WC predicts that Mg3NiPd2Ga3 in No. 189 (remark: doubtful: it includes the strain energy of another functional's geometry) has a mixing energy relative to MgPdGa and MgNiGa in the P-62m structure of -23.40 meV atom⁻¹.